Calculated properties

1. a-Ga-Zn-O (cation ratio Ga:Zn = 5:1), Ga atom (bonded to 4 O; 2.91 Å from the defect) at interstitial H (charge -1; as a hydroxyl; nearest metals Ga at 2.4 Å, Ga at 2.4 Å, Zn at 2.9 Å, Ga at 2.9 Å and Ga at 3.3 Å): r²SCAN (remark: not checked against measurements; a learned potential made the glass; metals trap two of the electrons, and in HSE06 such forms are almost never as stable as charge +1; without the cell's charged background, about 0.2 eV higher per unit of positive charge; with the core hole its sign may differ) initial-state Ga 1s binding energy relative to the average for gallium in the defect-free film 0.10 eV, initial-state gallium 1s core-electron binding energy minus that of the same atom without the defect 0.13 eV
2. TiO2:Y,Sb (rutile, 1 Y_Ti + 1 Sb_Ti in 8 f.u.), lowest arrangement found, stress-free, space group C2/m: GGA-PBEsol (remark: not checked against measurements) lowest zone-centre optical mode frequency (24-atom cell, LO–TO splitting neglected) 21 cm⁻¹, highest optic-mode wavenumber at the Brillouin-zone centre (cell of 24 atoms, LO–TO splitting omitted) 806 cm⁻¹
3. Co(PF3)2(ads) → Co(PF3)(ads) + PF3(ads) on mixed-terminated (Co/Si) CoSi(100): harmonic transition-state theory on optB88-vdW//rev-vdW-DF2 (remark: the same calculation in rev-vdW-DF2 missed its lab check on barriers; no saddle, as the path falls straight to the products) log10 of the reverse rate coefficient in s⁻¹ per surface site at 300 °C, for unit coverages of the reacting species 12.0
4. hydroxylated β-Ga2O3(010), with 5.8 terminal OH and 5.8 bridging OH per nm², band of the bend of OH bonded to Ga (mixed with the bend of OH bonded to two Ga; the 4th highest in wavenumber of 4 such; 2 modes per cell), 1.4 nm² cell: GGA-PBEsol (remark: not checked against measurements) out-of-plane IR intensity per cell 0.7 km/mol
5. gas-phase reaction MoF6 → MoF5 + F: a collision-limit estimate on CCSD(T)//PBE0-D3(BJ) (remark: not checked against measurements) log10 of an upper bound on the high-pressure rate constant in s⁻¹ at 200 °C -19.9, log10 of an upper bound on the high-pressure rate constant in s⁻¹ at 300 °C -13.2, log10 of an upper bound on the high-pressure rate constant in s⁻¹ at 400 °C -8.5
6. otherwise H-covered Si(001)-2×1 with unrebonded SB steps, reaction Br* + H* → HBr(g) (recombinative desorption) at two neighbouring atoms of a step's edge (Ge-Br and Ge-H), 4.73 nm² cell: r2SCAN+rVV10 (remark: the saddle may be that of another motion) d(Br–H) at the TS (bond formed) 1.52 Å, transition-state interatomic distance of the Ge–H bond broken in the reaction 2.09 Å, transition-state interatomic distance of the Ge–Br bond broken in the reaction 5.85 Å, lower bound on the size of the imaginary frequency along the reaction coordinate at the TS 12 cm⁻¹
7. Si0.75Ge0.25(001)-(2×1) with H background coverage around the reaction site, fully strained to Si (−1.0%), reaction Si2H6(g) → SiH3* + SiH3* (dissociative adsorption) at the two atoms of one dimer (bare Si and bare Si), 2.36 nm² cell: r2SCAN+rVV10 (remark: one random arrangement of the alloy) newly formed Si–Si bond length in the product (shorter of two) 2.33 Å, product r(Si–Si), max of 2 new bonds 2.34 Å
8. surface reaction SiN(CH3)2* → N(CH3)2* + Si* on the Si-terminated Mo3Si(110) surface: r2SCAN+rVV10//rev-vdW-DF2 (remark: the same calculation in rev-vdW-DF2 missed its lab check) activation energy from the adsorbed reactant 0.24 eV
9. AlCo in Pm-3m: r2SCAN on rescaled PBEsol geometries (remark: not checked against measurements) area-normalised bulk conductance in the ballistic limit ([110] direction, 300 K) 0.379 ×10¹⁵ S/m²
10. a vacancy on an outer site of N in free-standing monolayer WSi2N4: dielectric-dependent range-separated hybrid r2SCAN highest thermodynamically stable charge state 1 e, minimum stable defect charge q_min -1 e
11. gaseous NbF5(AsH3), name: (arsine)pentafluoroniobium: PBE0-D3(BJ)//ωB97X-D3(BJ) (remark: not checked against measurements) vertical ionization energy 11.43 eV, adiabatic ionization energy (AIE) with the cation as a loose complex of fragments 9.51 eV, E(neutral) − E(anion) with both at the neutral equilibrium geometry 0.83 eV, EA (adiabatic) 1.63 eV, anion VDE 2.30 eV
12. 2H-MoS2, Ta_{i}, with the pure elements as reservoirs: rev-vdW-DF2 with HSE06 band edges (remark: a lower state may be missing; not checked against measurements) midgap formation energy 3.83 eV, most stable charge state with the Fermi level at midgap 2 e
13. m-phase ZrO2 (P21/c) containing aluminum at 3.12% and tantalum at 3.12% of all cations, stress-free, one quasi-random Zr30AlTaO64 cell: LDA (remark: not checked against measurements) energy difference from the polar Pca2_1 phase, E − E(Pca2_1) -42.1 meV per formula unit
14. clean Ru(0001), Si atom (in Cl3Si; bonded to 3 Cl, and to 2 Ru of the surface) of reacted SiCl4 (split into Cl3Si (on Ru) and Cl (on Ru)), coverage 0.99 per nm²: r2SCAN+rVV10 (remark: other products may be lower) smallest bond length d(Si–Cl) 2.06 Å, d_max(Si–Cl) 2.18 Å, shortest Si(adsorbate)–Ru(surface) bond length 2.29 Å, longest Si–Ru(surf) bond length 2.94 Å, height h above the top non-H atom of the adsorbate-free slab 2.2 Å
15. the gas-phase reaction SbMe2Ph → SbMe2 + Ph: PBE0-D3(BJ) (remark: not checked against measurements) BDE_298 282.8 kJ mol⁻¹, ΔS(298 K, 1 bar) for the reaction 178 J/(mol K)
16. adsorbate-free Si(100) with buckled Si-Si dimers in a p(2×2) arrangement, C atom (bonded to 3 H and N; one of 8 alike) of intact adsorbed Ti(NMe2)4, coverage 0.85 per nm²: PBEsol ΔSCF on r2SCAN+rVV10 geometries (remark: not checked against measurements; partly dissociated, with a bond stretched by over 18%) C 1s XPS chemical shift vs. C bonded to 3 H and N in gas-phase Ti[N(CH3)2]4 -0.20 eV
17. perovskite SrTiO3 with 1 Si for Ti in 8 formula units, stress-free, space group R-3, pseudocubic axes a ≤ b ≤ c: LDA (remark: the same calculation in r2SCAN+rVV10 missed its lab check; omits the quantum motion that keeps real SrTiO3 non-polar) wavenumber of the soft transverse optical phonon polarised along a 90 cm⁻¹, frequency of the soft mode polarized along b 90 cm⁻¹, c-axis soft-mode frequency 90 cm⁻¹, proportion of the ionic dielectric response along a arising from the soft phonon 0.29, proportion of the ionic dielectric response along b arising from the soft phonon 0.29, fraction of the c-axis ionic permittivity due to the soft mode 0.29
18. Sr-doped polar orthorhombic Hf0.5Zr0.5O2 (Pca2₁) with Sr on 3.12% of cation sites and charge-compensating vacancies on 1.56% of O sites, (001) film at -3% biaxial strain, one quasi-random Zr16Hf15SrO63 cell, single domain, axis 1 the long one and 3 along the polarization as counted from fluorite: r2SCAN+rVV10 (remark: not checked against measurements) elastic constant C44 95 GPa, elastic constant C55 101 GPa, elastic constant C66 143 GPa
19. anatase O2Ti, F_{O}-H_{i} associate, charge +2, C1 but nearly Cs symmetry: r²SCAN (remark: the defect's name may not fit its relaxed structure) H–O bond length at the defect 0.976 Å, H···A distance (A = nearest acceptor faced by the defect H, here O) 2.131 Å, average distance between the defect F atom and 2 neighboring Ti atoms 2.071 Å, net integrated spin magnetization 0 μB
20. a-SiO2 (4.1 OH/nm²), reaction [CH3O3S]* + Mo(CO)6 → [CH3O3S]Mo(CO)5* + CO at a full inhibitor layer of methanesulfonic acid (bound by MeSO3H + OH* → CH3SO3* + H2O; 3.4 per nm²), 1.45 nm² cell: rev-vdW-DF2//r2SCAN+rVV10 (remark: not checked against measurements; one patch of a glass that a learned potential made; the slab has a lower form) TS energy relative to separated reactants 1.06 eV, energy barrier with respect to the adsorbed state 1.54 eV, reaction energy before product desorption, relative to the separated reactants 0.63 eV, reaction energy including product desorption, relative to the separated reactants 0.81 eV
21. SiBCN glass (H atomic fraction 8%, model stoichiometry Si28B24N54C8H10), reaction B-C + NH3 → B-NH2 + H-C of one molecule with one B-C bond, at one 1.64 Å bond picked for a low transition state and for a low product, with the attacked B bonded to 1 N and 2 C, and the leaving C to 2 B and 2 Si at angles of 91°, 117° and 121° to the bond: transition-state theory on r2SCAN+rVV10 (remark: not checked against measurements; the glass is a bond-switching model; this glass's gap and easiest reactions may be those of defects; may be several orders of magnitude too high; no tunnelling or back reaction) log10 of the first-order rate constant in s⁻¹ at 25 °C for a molecule adjacent to the bond -3.5, reaction rate per bond at 25 °C in equilibrium with a gas reservoir at 1 bar (log10 of the value in s⁻¹) -3.5
22. α-Al2O3 (0001) (hydroxylated, bridging OH: 15.3 nm⁻²), Al atom (in CH4Al; bonded to H and C, and to 2 O of the surface) of reacted AlMe (turned into CH4Al (with H from the slab, on O)), coverage 0.73 per nm²: r2SCAN+rVV10 (remark: other products may be lower) bond length d(Al-H) 1.63 Å, bond length d(Al-C) 1.97 Å, shortest Al(adsorbate)–O(surface) bond length 1.75 Å, longest Al–O(surf) bond length 1.90 Å, height h above the top non-H atom of the adsorbate-free slab 1.4 Å
23. Ge in Fd-3m, silicon at a substitutional germanium site at the extrinsic stacking fault on the (111) plane, charge 0: r2SCAN (VASP) relaxation volume far from the fault -3.3 Å³
24. neutral Tc atom interacting with a neutral Os atom in vacuum, lowest electronic state found, positive if the Os end is positive: scalar-relativistic r2SCAN electric dipole moment μ(r = 0.35 Å) 2.11 D, electric dipole moment μ(r = 0.4 Å) -4.14 D, electric dipole moment μ(r = 0.45 Å) 0.36 D, electric dipole moment μ(r = 0.5 Å) -0.83 D, electric dipole moment μ(r = 0.6 Å) -3.63 D, electric dipole moment μ(r = 0.7 Å) 0.70 D
25. Ir in Fm-3m, free-standing 4 nm thick (111) film, 18 atomic layers, 300 K, current along [1-21]: RPBE on rescaled r2SCAN geometries (remark: not checked against measurements; a lower magnetic state may have been missed) G_ball/W (ΔE_F = -0.2 eV) 86.4 G₀/nm, G_ball/W (ΔE_F = -0.1 eV) 86.4 G₀/nm, G_ball/W (ΔE_F = +0.1 eV) 84.8 G₀/nm, G_ball/W (ΔE_F = +0.2 eV) 86.1 G₀/nm
26. Ca/Zr co-substituted wurtzite Al0.75Sc0.25N with cation-site fractions of 4.17% Ca and 4.17% Zr, stress-free, one quasi-random Al32Sc12Zr2Ca2N48 cell, single domain: LDA (remark: not checked against measurements) piezoelectric tensor component e33 2.59 C/m2, piezoelectric tensor component e31 -0.79 C/m2, piezoelectric tensor component e15 -0.33 C/m2, thin-film piezoelectric stress constant e31,f (clamped) -2.49 C/m2
27. a-InGaZnO4 at a low density of 5.24 g/cm³, In atom (bonded to 4 O; to 5 O without the defect; 2.44 Å from the defect) at an O vacancy holding two H (charge 0; as two H on metals; the missing O was bonded to 2 In and 1 Ga; nearest metals Ga at 1.8 Å, In at 2.3 Å, In at 2.4 Å, Ga at 3.2 Å and Ga at 3.4 Å): r²SCAN (remark: such values missed their lab check, which had only other elements; a learned potential made the glass) ¹¹⁵In C_Q 324 MHz, EFG asymmetry parameter η 0.09
28. pristine TiN (100) facet, Cl atom (bonded to B, and to Ti of the surface; one of 3 alike) of intact adsorbed BCl3, coverage 0.86 per nm²: RPBE ΔSCF on r2SCAN+rVV10 geometries (remark: its lab check passed, but had no case like this) Fermi-referenced Cl 2p3/2 XPS binding energy calibrated to a single measured peak 200.07 eV
29. amorphous In-Ga-Zn oxide (In:Ga:Zn = 1:2:1), In atom (neighbours O at 2.07, 2.11, 2.13, 2.16 and 2.20 Å; nearest metal Zn at 2.97 Å; 4.69 Å from the defect) at an O vacancy (charge +1; the missing O was bonded to 2 Ga and 1 Zn; nearest metals Zn at 1.8 Å, Ga at 1.8 Å, Ga at 2.9 Å, Ga at 3.2 Å and Ga at 3.2 Å): r²SCAN (remark: a learned potential made the glass; this form is never the stable one in HSE06) s-channel spin population in the atom's projector augmented-wave sphere 0.002 electrons, p contribution to the atom's net spin in its projector augmented-wave (PAW) sphere 0.002 electrons, n_d↑ − n_d↓ in the atom's PAW sphere 0.001 electrons
30. gaseous TiF4(thf), name: tetrafluoro(tetrahydrofuran)titanium: ωB97X-D3(BJ) largest F–Ti–O bond angle 179 °
31. Ag(111) with 3.5 Br/nm² on the terrace, etch step *AgBr + *Br → AgBr2(g) (the Ag is an adatom, and takes Br from the terrace), 1.15 nm² cell: rev-vdW-DF2//r2SCAN+rVV10 (remark: not checked against measurements; another form of the site takes a further ligand with no barrier) energy change of the surface reaction up to the adsorbed products, without desorption -0.03 eV, energy change to the adsorbed product in its lowest-energy binding mode found -0.34 eV
32. orthorhombic Hf0.5Zr0.5O2 between W(001) electrodes with 6.0 more O per nm², O atom (bonded to 2 W at 2.07 to 2.54 Å and 2 Zr at 2.09 to 2.18 Å; 1.7 Å into the orthorhombic Hf0.5Zr0.5O2 from the electrode's outer plane that the polarization points towards) in a stack: LAK ΔSCF on r2SCAN geometries (remark: atoms' shifts narrowly missed their lab check; one small model of the interface; the stack has a lower, rebuilt form; the shift's zero is unsure by a few tenths of an eV) O 1s XPS chemical shift referenced to the mean line of atoms 3 to 5.5 Å from the metal in orthorhombic Hf0.5Zr0.5O2 -0.07 eV